Calculated properties

* CaCu3Mg3 (P63/m, no. 176), (0001) slab, 8.4-Å-thick slab: GGA-PBEsol work function 3.53 eV
* indium monotelluride, neutral vacant indium site in a sheet, calculated in a cell of 36 atoms: r²SCAN height between the outermost atoms 5.734 Å, mean outward shift of the defect site's first shell of neighbours -0.767 Å, largest shift of a host atom 1.354 Å
* SiTaTi (P4/nmm, no. 129), (100) slab, 10.7-Å-thick slab: r2SCAN+SOC density of states within about 0.2 eV of the Fermi level 0.752 states/eV per atom
* B2CrMo (Amm2, no. 38): OFR2 (remark: doubtful: it includes the strain energy of another functional's geometry) energy of mixing from CrB and MoB in the Cmcm structure 32.58 meV/atom
* Y2CoZn (Fm-3m), neutral Y vacancy, 32-atom cell, from the pure elements: PET-OMat-S (machine-learned potential) formation energy 2.56 eV
* silver astatide (F-43m, no. 216), (110) slab, 11.7-Å-thick slab: GGA-PBEsol (remark: doubtful: the cells may differ in a second way, such as a distortion that only some of them made, so their differences needn't come from the stated change) ionization energy 5.44 eV
* AuGaNiPt (P4mm, no. 99): HSE computed band gap 0.00 eV
* AuIn4IrSr2 (Amm2, no. 38), neutral vacant indium site (12-fold site), 32-atom supercell, referenced to the pure elements: HSE (remark: doubtful: it includes the strain energy of another functional's geometry) formation energy 1.81 eV
* L12 Pd3Sn (Pm-3m, no. 221): PBEsol+DMFT largest lasting moment of a d shell in the paramagnet 0.009 μB, largest instantaneous moment of a d shell 0.675 μB
* titanium diselenide (C2/m, no. 12), indium at the titanium position, substituted fraction x = 1/12: HSE06+D3(BJ) density of states within about 0.4 eV of the Fermi level 0.127 states/eV per atom
* GeSiSrZn2 (I4mm, no. 107), (100) slab, 4.3-Å-thick slab: HSE computed band gap 0.00 eV
* FeSc4Te (C2/c, no. 15): GGA-PBEsol (remark: without LO-TO splitting) highest zone-center phonon frequency 276 cm-1
* Ag6Au5In3 (P3m1, no. 156): GGA-PBEsol density of states within about 0.4 eV of the Fermi level 0.290 states/eV per atom, shear modulus (Hill average) 28.93 GPa, Young's modulus (Hill average) 79.98 GPa, elastic constant C11 145.2 GPa, elastic constant C12 98.00 GPa, elastic constant C13 92.23 GPa
* In2Al (Fddd), (010) surface, 4.8 Å film: HSE (remark: doubtful: it includes the strain energy of another functional's geometry) surface energy 0.57 J/m2
* ordered Cd0.8Zn0.2S0.8Se0.2 (R3m, no. 160), (11-20) slab, 8.2-Å-thick slab: HSE computed band gap 2.65 eV
* CuNbPt (P-6m2, no. 187), (11-20) slab, 10.8-Å-thick slab: GGA-PBEsol density of states within about 0.2 eV of the Fermi level 0.884 states/eV per atom
* Al2NiY (Cmmm, no. 65), (100) slab, 6.2-Å-thick slab: r²SCAN density of states within about 0.2 eV of the Fermi level 0.710 states/eV per atom
* AgIn2Sr (Cmcm, no. 63), neutral indium antisite on the strontium site, calculated in a cell of 32 atoms: EV93 density of states within about 0.4 eV of the Fermi level 0.400 states/eV per atom
* FePt5Zn4 (P4/mmm, no. 123), (110) slab, 6.0-Å-thick slab: GGA-PBEsol (remark: doubtful) density of states within about 0.2 eV of the Fermi level 0.434 states/eV per atom, spin polarisation near the Fermi level -44.26 %
* HgZn2Te3 (P3m1), (11-20) surface, 4.4 Å film: GGA-PBEsol computed band gap 1.90 eV
* B2FeO4 (C2/c, no. 15), neutral boron antisite on the iron site, calculated in a cell of 28 atoms: GGA-PBEsol (remark: not the ground state) density of states within about 0.4 eV of the Fermi level 0.179 states/eV per atom, net spin moment of the cell 11 μB, largest spin moment on one atom 3.467 μB
* MoTaW2 (Fm-3m, no. 225), (110) slab, 4.5-Å-thick slab: PET-OMAD-S (machine-learned potential) surface energy 3.09 J/m2
* BeBr3Cs (Cmc21, no. 36), sulfur at the bromine position (next to 2 Be), substituted fraction x = 1/18: DSH (remark: doubtful) computed widest gap near the Fermi level 4.220 eV
* B2BaO7Sb2 (R32, no. 155), mercury at the boron position, substituted fraction x = 1/6: MACE-MPA-0 (machine-learned potential) substitution energy 6.07 eV